## NaBa2La4Ni2Zn16Si2 (I4/mmm)
r2SCAN+rVV10 results
bulk modulus B0: 39 GPa

## Mg4Sr2SbAs3 (P-3m1, #164)
r2SCAN+rVV10 results
bulk modulus B0: 50 GPa

## W4Mn2K3Cs9O24 (P-1, #2)
r2SCAN+U results
remark: the magnetic order is undecided
magnetic moment per atom: 0.05 μB/atom

## LiCaCd(BF4)F4 (I-4m2)
HSE06 results
theoretical direct band gap: 7.67 eV

## La3GaC (Pnma)
PBEsol results
modulus of rigidity (G): 24 GPa
elastic modulus (E): 64 GPa

## (20-21) W26C27 surface (P-6m2, #187)
r²SCAN results
surface energy γ: 3.55 J/m²

## (101) K4SiSe2S2 surface (P21212, #18)
r2SCAN+rVV10 results
surface energy γ: 0.31 J/m²

## InCuSe2 (P-4m2, #115)
r2SCAN+rVV10 results
mean surface energy of the equilibrium morphology: 0.53 J/m²
relative area of the most exposed facet family in the Wulff construction: 52 %
Wulff shape flatness: 1.54
crystal elongation from the Wulff construction: 1
sphericity of the equilibrium crystal shape: 0.89
E_f of a 5 nm nanoparticle: -0.427 eV per atom

## Cd7Mg16Bi2Te23 (P1, #1)
HSEsol results
formation energy: -0.78 eV per atom

## (001) Mo2MnLu2O12 surface (Pbcn, #60)
r²SCAN results
surface energy γ: 0.55 J/m²

## Ba8Sr7PbO32 (P1, #1)
r²SCAN results
mean atomic volume: 15.8 Å³ per atom

## WSc6N8 (R-3m, #166)
HSE06 results
theoretical direct band gap: 1.63 eV

## SnIn2MgN4 (Pmn21, #31)
DD-r2SCANH with spin-orbit coupling results
theoretical band-gap energy: 1.77 eV

## VNbBa2C2N2 (Pmma, #51)
r²SCAN results
surface energy of the most stable facet and termination: 0.25 J/m²

## CaFe4O7 (P-3)
r2SCAN+U results
bulk modulus B0: 160 GPa

## RhRbGe (P4/nmm, #129)
r²SCAN results
mean atomic volume: 33.0 Å³ per atom

## Ta4Ba5O15 (C2/m, #12)
HSE06 results
formation energy: -3.08 eV per atom

## Mg2FeTi3N6 (C2/m)
r²SCAN results
mean atomic volume: 9.6 Å³ per atom

## Hf15Ca16TeO48 (P1, #1)
r²SCAN results
Debye sound velocity: 4.12 km/s
highest acoustic velocity v_max over all propagation directions: 6.82 km/s
speed of the slowest acoustic mode in its slowest direction: 3.51 km/s
characteristic acoustic impedance of the polycrystalline material: 44.7 MRayl
κ_min (Cahill, 300 K): 1.18 W/(m K)

## Pd20Mg3Si6 (I4/mmm, #139)
r²SCAN results
magnetic moment per atom: 0.00 μB/atom

## BeSi4O9 (P-1, #2)
a learned potential, on a structure that the potential relaxed and DFT didn't results
volume after relaxation with a machine-learning interatomic potential instead of DFT: 13.01 Å³ per atom
MLFF formation energy E_form of the MLFF-optimised structure without DFT re-optimisation: -3.152 eV per atom
MLIP energy above competing phases (MLIP-relaxed structure, no DFT relaxation): 34 meV atom⁻¹

## Cs4TaV2PN8 (I-42d)
DD-r2SCANH with spin-orbit coupling results
theoretical band-gap energy: 2.20 eV

## V9TiO25 (P-1, #2)
HSE06 results
remark: the magnetic order is undecided
largest atom-resolved magnetic moment: 0.75 Bohr magnetons
saturation magnetic polarisation Js: 0.02 T
energy by which FM order is favored over the best competing order: 0.0 meV per magnetic atom

## Al12C3N8 (R3m, #160)
HSE06 results
theoretical direct band gap: 1.78 eV